DFT results

MgCdSb2 [R3m] by r²SCAN+rVV10 → density 4.88 g/cm³, cohesive energy 2.28 eV/atom, states at Fermi level 0.192 per eV per atom